Calculated properties

With r2SCAN+rVV10 with HSE06 band edges, we obtain for a Ge_As center in AgAs3Rb2Se6 (space group P21/c) (site 4e at 0.34 0.54 0.37) a transition level above valence band (0/-1) of 0.85 eV and a transition level below conduction band (0/-1) of 1.29 eV.